Calculated properties

* wurtzite aluminium nitride, B dopant on an Al site neighboring a Ca dopant on an Al site, charge -1, atom: N with 1 B at 1.45 Å, 2 Al at 1.87 Å and 1 Ca at 2.24 Å, 1.5 Å from the defect: HSE06 ΔSCF on r2SCAN geometries (remark: such values missed their lab check) N 1s core-level binding energy shift from the defect-free crystal -0.68 eV
* regular Si atom (as a self-trapping site) near the interface of amorphous HfO2 on amorphous SiO2, 2.9 Å into the amorphous SiO2 from interface 1, at a site bonded to 4 O, Fermi level at the VBM of amorphous HfO2: HISS (remark: one site in one model; not checked against measurements) energy to form charge state 0 from the neutral as-built site 0.00 eV, energy to form charge state -1 from the neutral as-built site 7.02 eV
* m-hafnium dioxide, Sc dopant on a Hf site neighboring a Zr dopant on a Hf site, charge +1, spin 1, about C1 symmetry, nucleus: O with 2 Hf at 2.16 to 2.26 Å and 1 Sc at 2.19 Å, 2.73 Å from the atom with the most spin: HSE06 hybrid DFT principal component of A(¹⁷O) with the smallest absolute value 28.0 MHz, ¹⁷O A-tensor eigenvalue of intermediate magnitude 35.8 MHz, ¹⁷O HFC principal value Aii (greatest in magnitude) -141 MHz, core-polarization contribution to the ¹⁷O isotropic hyperfine coupling constant 52.1 MHz
* [RhCl(PF3)2]2 + O3 + H2 thermal ALD of Rh on an Rh(100) substrate, reactants dosed in the order listed, doses: 10 Pa for 2 s then 100 Pa for 10 s then 100 Pa for 10 s, with 5 s purges: a mean-field microkinetic model on rev-vdW-DF2 (worse than guessing on published processes) (remark: this model missed its lab check; saturation is unsure, as dense layers rebuild the surface; by-products leave only because the model's crowding weakens their binding; self-limited growth; not yet steady) net Rh growth per cycle at 200 °C 6.0 atoms/nm²
* aqueous oxidation of the Si-Si bond of SiF-Si across the dimer of a nine-atom cage cut from Si(100) and capped with H (a cluster model of silicon) by HO2⁻, 3 further explicit waters, etchant at 1 mol/L, multistep oxidation: PBE0-D3(BJ)/SMD//B3LYP-D4 (remark: this method missed its lab check; the change with temperature is unreliable; rough, as its top isn't a saddle) log10 of the Eyring rate constant per bond (s⁻¹) at 80 °C and 1 M etchant 6.9
* NbSi2 (niobium disilicide) (#180), Mn dopant on a Si site: r2SCAN meta-GGA (remark: not checked against measurements) dissolution energy of Mn with elemental bulk Mn and Si as reference states 1.11 eV
* Rh at the coincidence interface of Cu(111) with β-Si3N4(0001), one solute atom per 0.50 nm², matched at 9:1 surface cells, rotated by 0°, Si3N4 strained by -0.3% and -0.3%: r2SCAN meta-GGA (remark: not checked against measurements; an idealized interface, with no sites tried inside the Si3N4) energy change on moving the solute from a substitutional site in bulk Cu to the most stable segregation site -0.31 eV
* wurtzite-type ZnO(0001) layer contacted on both sides by grounded MoSi2(110) electrodes, 8 cation planes thick, tetragonal MoSi2 strained to fit the film, abrupt single-domain model, planes counted from the interface that the polarization points away from: r2SCAN+rVV10 (remark: not checked against measurements; the electrode is strained by up to 5.6%) cation–anion polar displacement along the film normal in cation plane 1 0.66 angstrom, cation–anion polar displacement along the film normal in cation plane 2 0.65 angstrom, cation–anion polar displacement along the film normal in cation plane 3 0.65 angstrom, cation–anion polar displacement along the film normal in cation plane 4 0.65 angstrom, cation–anion polar displacement along the film normal in cation plane 5 0.64 angstrom, cation–anion polar displacement along the film normal in cation plane 6 0.64 angstrom
* zincite (zinc(II) oxide), Ag dopant on a Zn site neighboring an O-site vacancy, net spin 1 μB at charge +2 and 0 μB at charge +1: r2SCAN meta-GGA (remark: one vibration describes it poorly; one charge would lose its carrier to a band; from an extrapolated curve; such barriers missed their lab check, and real ones can be far lower) Eb (Marcus), electron capture, q = +2 0.42 eV, Marcus hole-capture barrier, q = +1 0.46 eV
* diamond cubic elemental silicon (#227), substitutional B impurity neighboring a substitutional S impurity, net spin 0 μB at charge +1 and 1 μB at charge 0: HSE06 hybrid DFT (remark: such energies were too low in their lab check) vertical emission energy for radiative electron capture at charge state +1 0.25 eV, vertical photoionization energy for electron emission from charge state 0 0.34 eV, vertical emission energy for recombination of a valence band hole with the defect in charge state 0 0.80 eV, vertical valence-band-to-defect transition energy, initial charge +1 0.89 eV
* dissociation Si3H8* → SiH3SiHSiH3* + H* on the mixed Ru/Si-terminated RuSi(110) surface (CsCl structure) precovered with 3.1 PF3 per nm², 0.97 nm² cell: r2SCAN+rVV10//rev-vdW-DF2 (remark: the same calculation in rev-vdW-DF2 missed its lab check on clean surfaces' barriers; an adsorbate has partly split; an adsorbed state may be short-lived) transition-state energy relative to the separately adsorbed products 0.83 eV
* bare Mo(110), Br atom (in Br4Ti; bonded to Ti, and to Mo of the surface; one of 2 alike) of reacted TiBr4 (split into Br2Ti (on Mo) and 2 × Br (on Mo)), coverage 0.89 per nm²: PBEsol ΔSCF on r2SCAN+rVV10 geometries (remark: its lab check passed, but had no case like this; other products may be lower) Br 3d5/2 core-level binding energy relative to EF (calibrated against one experimental peak) 69.37 eV
* gaseous Zr(OMe)4(NCMe), name: (acetonitrile)tetramethoxozirconium: ωB97X-D3(BJ) shortest Zr–O bond length (central atom to ligand) 1.933 angstrom, longest Zr–O distance from the central atom to a ligand 1.955 angstrom, distance between the zirconium and nitrogen atoms 2.530 angstrom, smallest N–Zr–O bond angle 78 °, largest N–Zr–O bond angle 180 °, smallest oxygen–zirconium–oxygen angle 102 °
* In2O3 (Ia-3) doped with tellurium to 9.5×10²⁰ cm⁻³ (3.12% of the indium sites), periodic array of neutral dopants, site beside 6 O, at the undoped r2SCAN lattice, site symmetry 3, no spin-orbit coupling: r2SCAN meta-GGA (remark: not checked against measurements; another form is close in energy, and other methods may prefer it) Fermi level position with respect to the conduction band edge (EF − Ec) 0.868 eV
* amorphous In-Ga oxide (In:Ga = 1:2), In atom (bonded to 6 O; 3.77 Å from the defect) at an O vacancy holding one H (charge +1; as H on metal; the missing O was bonded to 1 In and 3 Ga; nearest metals Ga at 1.9 Å, Ga at 1.9 Å, Ga at 2.4 Å, In at 2.7 Å and Ga at 3.2 Å): LAK on r2SCAN geometries (remark: such values missed their lab check, which had only other elements; a learned potential made the glass) ¹¹⁵In quadrupolar coupling constant C_Q -106 MHz
* outdiffusion of atomic hydrogen at the silicon/titanium-terminated TiSi(210) surface, axes b < c < a, 1.0 H atoms/nm², from its most stable site up to 2.15 Å deep to that on the surface: r2SCAN+rVV10 on rescaled rev-vdW-DF2 geometries (remark: not checked against measurements) effective barrier for the overall process, ZPE not included 0.44 eV
* free-standing Hf0.5Zr0.5O2 slab (parent phase: antipolar orthorhombic Pbca, orientation: (100), cation layers: 6), indexed on a 10.0 × 5.2 × 5.1 Å cell, Hf and Zr in alternate planes, with 2 H2O taken up on each face per 27 Å² cell: HSE06 on r2SCAN+rVV10 geometries (remark: the same calculation in r2SCAN+rVV10 missed its lab check; the bare film is only metastable) binding energy per adsorbed H2O relative to the pristine film (negative for favorable binding) -1.558 eV
* amorphous SiO2 with 4.1 OH/nm², band of the Hf-O stretch of OH bonded to Hf (mixed with the motion of the slab's own bonds; the higher in wavenumber of 2 such; one mode per cell) at the reacting site before the step O-H* + O-Hf(OH)3* → (O)2Hf(OH)2* + H2O (earlier: HfCl4 binds at O-H and loses Cl as HCl, then H2O replaces the grafted group's Cl with OH, releasing HCl (three times)), 1.5 nm² cell: DFT (PBEsol) (remark: not checked against measurements; one small patch, and a learned potential made the glass; less sure, as it couples to atoms that were held; rough, from few k-points) infrared intensity per cell, sum of the two in-plane polarizations 41 km/mol
* monoclinic gallia, Li dopant on a Ga site neighboring the Li interstitial, charge -1, on the Ga site with 6 O at 1.94 to 2.08 Å, atom: Li with 6 O at 1.83 to 2.37 Å and 1 Li at 2.16 Å, part of the defect: PBEsol ΔSCF on r2SCAN geometries (remark: such values missed their lab check, which had only other elements) Li 1s binding energy minus that of lithium substituting for gallium in charge state -2 0.75 eV
* 3C-SiC (F-43m), B on C's site next to a vacancy of C, 3C polytype, charge 0, spin 1/2, about Cs symmetry, nucleus: C with 4 Si at 1.86 to 1.89 Å, 3.56 Å from the atom with the most spin, mean of 2 alike: HSE06 hybrid DFT carbon-13 contact hyperfine coupling 16.2 MHz, anisotropic ¹³C HFC A_aniso (A∥ = A_iso + 2A_aniso) 3.14 MHz, atomic spin population (Voronoi partitioning) 0.030 electrons, s contribution to the site's PAW-sphere spin magnetisation 0.003 electrons, atomic p spin population ρp (PAW sphere) 0.015 electrons
* gas-phase ligand exchange between HfH2Cl2 and BH3 to form HfH3Cl and BH2Cl: CCSD(T)//ωB97X-D3(BJ) (remark: not checked against measurements) reaction enthalpy ΔHr (298 K) 125.0 kJ mol⁻¹
* cubic Y2O3 (Ia-3), Si on Y's site next to a vacancy of O, charge -1, on the Y site with 6 O at 2.25 to 2.33 Å, atom: O with 1 Si at 1.73 Å and 3 Y at 2.38 to 2.42 Å, 1.7 Å from the defect: r2SCAN ΔSCF (remark: such values missed their lab check) O 1s core-level binding energy shift from the defect-free crystal 0.59 eV, initial-state term of ΔEB(O 1s) (defective minus perfect crystal) 0.62 eV, screening contribution to the O 1s binding-energy shift with respect to the pristine crystal -0.03 eV
* Ir (iridium) (#225), randomly distributed Ga_Ir substitutional defects, 2.9 per 100 lattice sites: DFT (PBEsol) minimum interatomic distance r_min for Ga-Ga pairs 2.80 angstrom, smallest separation between any gallium atom and its nearest iridium neighbour 2.66 angstrom, minimum interatomic distance r_min for Ir-Ir pairs 2.67 angstrom
* short-circuited metal-insulator-metal stack (metal: Mo(110), insulator: wurtzite Al0.67Sc0.33N(0001)), 8 cation planes thick, ordered alloy with zigzag chains of the rarer cation, bcc Mo strained to fit the film, abrupt single-domain model, with 1/3 H added for each outermost cation at its top interface, at the top electrode: LDA on r2SCAN+rVV10 geometries (remark: the same calculation in r2SCAN+rVV10 missed its lab check; includes any change in the interface's bonding) switching-induced shift of the electron injection barrier (P away from minus toward the electrode) -0.28 eV